Computed values

- cubic Li1 Mg1 Pd1 Sn1 (F$\bar{4}$3m): r2SCAN mean Bader basin volume (Li) 3.5 Å³, mean Bader basin volume (Mg) 6.4 Å³, mean Bader basin volume (Pd) 28.2 Å³, mean Bader basin volume (Sn) 29.2 Å³
- hexagonal Ca1 In1 La1 (P6$_3$/mmc): r2SCAN mean Bader basin volume (Ca) 17.6 Å³, mean Bader basin volume (La) 29.1 Å³, mean Bader basin volume (In) 50.0 Å³
- orthorhombic Al1 Fe9 La2 (Cmmm): r2SCAN mean Bader basin volume (La) 20.6 Å³, mean Bader basin volume (Fe) 15.3 Å³, mean Bader basin volume (Al) 12.7 Å³
- tetragonal Au5 Mn1 Zn4 (P4/mmm): r2SCAN mean Bader basin volume (Mn) 11.2 Å³, mean Bader basin volume (Au) 20.3 Å³, mean Bader basin volume (Zn) 11.3 Å³